Computed values

At the r2SCAN level, an O atom (bonded to 2 In and 2 Zn; 3.15 Å from the defect) at interstitial H (charge +1; as a hydroxyl; nearest metals Zn at 2.4 Å, In at 2.6 Å, Zn at 2.7 Å, In at 2.7 Å and In at 2.8 Å) in amorphous In-Zn oxide (In:Zn = 5:1) (remark: not checked against measurements; a learned potential made the glass; without the cell's charged background, about 0.2 eV higher per unit of positive charge; with the core hole its sign may differ) shows an initial-state contribution to the O 1s binding energy shift from the average over O atoms in the defect-free film of -0.07 eV and a ΔEB(O 1s, initial state) with respect to the same site in the defect-free cell of 0.26 eV.
At the r2SCAN level, an O atom (bonded to 1 In and 2 Ga; to 2 Ga without the defect; 2.45 Å from the defect) at interstitial H (charge -1; as H on metal; nearest metals Ga at 1.7 Å, In at 2.3 Å, Ga at 2.9 Å, Ga at 3.2 Å and In at 3.3 Å) in indium gallium oxide (amorphous, 3 In per 1 Ga) (remark: not checked against measurements; a learned potential made the glass; usually not the lowest form at this charge; without the cell's charged background, about 0.2 eV higher per unit of positive charge; with the core hole its sign may differ) shows an initial-state contribution to the O 1s binding energy shift from the average over O atoms in the defect-free film of -0.30 eV and a ΔEB(O 1s, initial state) with respect to the same site in the defect-free cell of -0.13 eV.
According to r2SCAN, an O atom (bonded to 1 In and 3 Zn; 3.14 Å from the defect) at an O vacancy (charge 0; the missing O was bonded to 3 Zn; nearest metals Zn at 1.5 Å, Zn at 1.7 Å, Zn at 1.7 Å, Zn at 2.9 Å and Zn at 3.2 Å) in indium zinc oxide (amorphous, 1 In per 2 Zn) (remark: not checked against measurements; a learned potential made the glass; with the core hole its sign may differ) has an initial-state contribution to the O 1s binding energy shift from the average over O atoms in the defect-free film of 0.20 eV and a ΔEB(O 1s, initial state) with respect to the same site in the defect-free cell of 0.01 eV.
According to r2SCAN, an O atom (neighbours Ga at 1.91 Å (which has 4 O), Zn at 2.10 Å (4 O), Zn at 2.17 Å (4 O), In at 2.26 Å (5 O); 2.95 Å from the defect) at interstitial H (charge -1; as H on metal; nearest metals Zn at 1.7 Å, Zn at 1.8 Å, Zn at 1.9 Å, Ga at 3.5 Å and In at 3.5 Å) in amorphous mixed oxide of indium, gallium and zinc in the atomic proportions 2:1:3 (remark: not checked against measurements; a learned potential made the glass; usually not the lowest form at this charge; includes a lasting rearrangement of the glass; without the cell's charged background, about 0.2 eV higher per unit of positive charge; with the core hole its sign may differ) has an initial-state contribution to the O 1s binding energy shift from the average over O atoms in the defect-free film of 0.66 eV and a ΔEB(O 1s, initial state) with respect to the same site in the defect-free cell of 0.70 eV.
According to r2SCAN, an O atom (bonded to 1 Ga and 3 Zn; to 1 Ga and 2 Zn without the defect; 3.58 Å from the defect) at interstitial H (charge -1; as a hydroxyl; nearest metals Zn at 2.6 Å, Zn at 2.7 Å, In at 3.0 Å, Ga at 3.5 Å and In at 3.8 Å) in amorphous InGaZnO4 of low density (4.75 g/cm³) (remark: not checked against measurements; a learned potential made the glass; the structure isn't a minimum in HSE06; metals trap two of the electrons, and in HSE06 such forms are almost never as stable as charge +1; includes a lasting rearrangement of the glass; without the cell's charged background, about 0.2 eV higher per unit of positive charge; with the core hole its sign may differ) has an initial-state contribution to the O 1s binding energy shift from the average over O atoms in the defect-free film of 0.25 eV and a ΔEB(O 1s, initial state) with respect to the same site in the defect-free cell of 0.91 eV.
At the r2SCAN level, an O atom (bonded to 3 In; 2.84 Å from the defect) at an O vacancy (charge +2; the missing O was bonded to 4 In; nearest metals In at 2.1 Å, In at 2.2 Å, In at 2.5 Å, In at 2.6 Å and Zn at 3.4 Å) in amorphous mixed oxide of indium, gallium and zinc in the atomic proportions 10:1:1 (remark: not checked against measurements; a learned potential made the glass; without the cell's charged background, about 0.2 eV higher per unit of positive charge; with the core hole its sign may differ) shows an initial-state contribution to the O 1s binding energy shift from the average over O atoms in the defect-free film of 0.18 eV and a ΔEB(O 1s, initial state) with respect to the same site in the defect-free cell of 0.09 eV.
According to r2SCAN, an O atom (bonded to 1 In and 2 Ga; 3.06 Å from the defect) at an O vacancy (charge +2; the missing O was bonded to 2 Ga; nearest metals Ga at 1.9 Å, Ga at 2.7 Å, Ga at 2.8 Å, In at 2.8 Å and Ga at 3.1 Å) in indium gallium oxide (amorphous, 1 In per 2 Ga) (remark: not checked against measurements; a learned potential made the glass; without the cell's charged background, about 0.2 eV higher per unit of positive charge; with the core hole its sign may differ) has an initial-state contribution to the O 1s binding energy shift from the average over O atoms in the defect-free film of -0.10 eV and a ΔEB(O 1s, initial state) with respect to the same site in the defect-free cell of 0.06 eV.
According to r2SCAN, an O atom (bonded to 4 Zn; 3.84 Å from the defect) at interstitial H (charge -1; as a hydroxyl; nearest metals Zn at 2.4 Å, Zn at 2.4 Å, Zn at 2.4 Å, Zn at 2.6 Å and Zn at 2.7 Å) in indium zinc oxide (amorphous, 1 In per 5 Zn) (remark: not checked against measurements; a learned potential made the glass; metals trap two of the electrons, and in HSE06 such forms are almost never as stable as charge +1; includes a lasting rearrangement of the glass; without the cell's charged background, about 0.2 eV higher per unit of positive charge; with the core hole its sign may differ) has an initial-state contribution to the O 1s binding energy shift from the average over O atoms in the defect-free film of 0.19 eV and a ΔEB(O 1s, initial state) with respect to the same site in the defect-free cell of -0.48 eV.
According to r2SCAN, an O atom (bonded to 2 In and 1 Ga; to 3 In and 1 Ga without the defect; 2.58 Å from the defect) at interstitial H (charge -1; as a hydroxyl; nearest metals Ga at 2.5 Å, Zn at 2.7 Å, In at 2.7 Å, Ga at 3.0 Å and In at 3.0 Å) in amorphous mixed oxide of indium, gallium and zinc in the atomic proportions 1:4:1 (remark: not checked against measurements; a learned potential made the glass; it may ionize in a larger cell; metals trap two of the electrons, and in HSE06 such forms are almost never as stable as charge +1; includes a lasting rearrangement of the glass; without the cell's charged background, about 0.2 eV higher per unit of positive charge; with the core hole its sign may differ) has an initial-state contribution to the O 1s binding energy shift from the average over O atoms in the defect-free film of -0.24 eV and a ΔEB(O 1s, initial state) with respect to the same site in the defect-free cell of -0.99 eV.
At the r2SCAN level, an O atom (bonded to 3 In and 1 Ga; 3.92 Å from the defect) at an O vacancy with one H 3.6 Å away (charge -1; as H on metal; the missing O was bonded to 3 In; the metals nearest to the vacant site are Ga at 1.7 Å, In at 1.7 Å, In at 2.3 Å, In at 3.1 Å and In at 3.1 Å) in amorphous In-Ga-Zn oxide (In:Ga:Zn = 3:1:1) (remark: not checked against measurements; a learned potential made the glass; it may ionize in a larger cell; metals trap two of the electrons, and in HSE06 such forms are almost never as stable as charge +1; without the cell's charged background, about 0.2 eV higher per unit of positive charge; with the core hole its sign may differ) shows an initial-state contribution to the O 1s binding energy shift from the average over O atoms in the defect-free film of -0.14 eV and a ΔEB(O 1s, initial state) with respect to the same site in the defect-free cell of 0.14 eV.
At the r2SCAN level, an O atom (bonded to 2 In and 1 Ga; 2.75 Å from the defect) at an O vacancy holding one H (charge +1; as H on metal; the missing O was bonded to 2 In and 1 Ga; nearest metals In at 1.9 Å, Ga at 2.0 Å, In at 2.5 Å, In at 3.4 Å and In at 3.4 Å) in indium gallium oxide (amorphous, 2 In per 1 Ga) (remark: not checked against measurements; a learned potential made the glass; without the cell's charged background, about 0.2 eV higher per unit of positive charge; with the core hole its sign may differ) shows an initial-state contribution to the O 1s binding energy shift from the average over O atoms in the defect-free film of -0.45 eV and a ΔEB(O 1s, initial state) with respect to the same site in the defect-free cell of 0.24 eV.
At the r2SCAN level, an O atom (bonded to 4 Zn; to 5 Zn without the defect; 2.81 Å from the defect) at an O vacancy (charge 0; the missing O was bonded to 1 Ga and 3 Zn; nearest metals Zn at 1.6 Å, Zn at 1.7 Å, Ga at 1.8 Å, Zn at 2.3 Å and Zn at 3.5 Å) in gallium zinc oxide (amorphous, 1 Ga per 2 Zn) (remark: not checked against measurements; a learned potential made the glass; with the core hole its sign may differ) shows an initial-state contribution to the O 1s binding energy shift from the average over O atoms in the defect-free film of 0.04 eV and a ΔEB(O 1s, initial state) with respect to the same site in the defect-free cell of -0.21 eV.